Computed values

With CCSD(T)//PBE0-D3(BJ), we obtain for the gas-phase reaction Fe(PF3)3 → Fe(PF3)2 + PF3 (remark: the program warned about an electronic state) a BDE_298 of 168.6 kJ mol⁻¹. With PBE0-D3(BJ), we obtain for the gas-phase reaction CoI → Co + I (remark: spin-orbit coupling is treated only roughly) a BDE_298 of 248.7 kJ mol⁻¹ and a reaction entropy at 298 K and 1 bar of 98 J/(mol K). With CCSD(T)//PBE0-D3(BJ), we obtain for the gas-phase reaction SnCl3(NMe2) → SnCl3 + NMe2 (remark: not checked against measurements) a BDE_298 of 256.0 kJ mol⁻¹. With ωB97M(2)//PBE0-D3(BJ), we obtain for the gas-phase reaction SBr2 → SBr + Br (remark: not checked against measurements) a BDE_298 of 201.6 kJ mol⁻¹. Calculations on the gas-phase reaction TaEtF4 → TaF4 + Et with r²SCAN-D4//PBE0-D3(BJ) yield a BDE_298 of 259.5 kJ mol⁻¹. Calculations on the gas-phase reaction Si(NMe2)3(dmp) → Si(NMe2)3 + dmp (dmp: 3-dimethylaminopropyl) with ωB97M(2)//PBE0-D3(BJ) (remark: not checked against measurements) yield a BDE_298 of 381.7 kJ mol⁻¹. With r²SCAN-D4//PBE0-D3(BJ), we obtain for the gas-phase reaction BiH → Bi + H (remark: not checked against measurements; spin-orbit coupling is treated only roughly) a BDE_298 of 210.9 kJ mol⁻¹. Calculations on the gas-phase reaction Ta(CF3)F4 → TaF4 + CF3 with r²SCAN-D4//PBE0-D3(BJ) yield a BDE_298 of 248.6 kJ mol⁻¹. Calculations on the gas-phase reaction AlH3(OH2) → AlH3 + H2O with CCSD(T)//PBE0-D3(BJ) yield a BDE_298 of 75.7 kJ mol⁻¹. Calculations on the gas-phase reaction BMe3(NMe3) → BMe3 + NMe3 with r²SCAN-D4//PBE0-D3(BJ) (remark: this method missed its lab check) yield a BDE_298 of 63.8 kJ mol⁻¹. Calculations on the gas-phase reaction Ti(NHtBu)(OMe)3 → Ti(OMe)3 + NHtBu with r²SCAN-D4//PBE0-D3(BJ) (remark: not checked against measurements) yield a BDE_298 of 323.8 kJ mol⁻¹. Calculations on the gas-phase reaction Hf(MeCp)H3 → Hf(MeCp)H2 + H with CCSD(T)//PBE0-D3(BJ) (remark: not checked against measurements) yield a BDE_298 of 332.6 kJ mol⁻¹. Calculations on the gas-phase reaction Cr(acac)3 → Cr(acac)2 + acac (acac: acetylacetonato) with ωB97M(2)//PBE0-D3(BJ) (remark: not checked against measurements) yield a BDE_298 of 333.1 kJ mol⁻¹. With ωB97M-V//PBE0-D3(BJ), we obtain for the gas-phase reaction W(CO)5(SMe2) → W(CO)4(SMe2) + CO (remark: this method missed its lab check) a BDE_298 of 169.0 kJ mol⁻¹, a ΔG (298 K, 1 bar) of 122 kJ mol⁻¹, a ΔG (500 K, 1 bar) of 89 kJ mol⁻¹ and a ΔG (700 K, 1 bar) of 57 kJ mol⁻¹. Calculations on the gas-phase reaction MgPhCl → MgCl + Ph with ωB97M(2)//PBE0-D3(BJ) (remark: not checked against measurements) yield a BDE_298 of 298.4 kJ mol⁻¹. With PBE0-D3(BJ), we obtain for the gas-phase reaction HfCl3(NH2) → HfCl2(NH2) + Cl (remark: not checked against measurements) a BDE_298 of 502.3 kJ mol⁻¹ and a reaction entropy at 298 K and 1 bar of 124 J/(mol K).